Calculated properties

single Bi atom adsorbed on the distorted bare (100) surface of cubic TaN | RPBE (remark: the same calculation in r2SCAN+rVV10 missed its lab check on barriers; a soft, vacancy-free slab, unlike the real crystal) | hopping barrier along the easiest diffusion direction 0.289 eV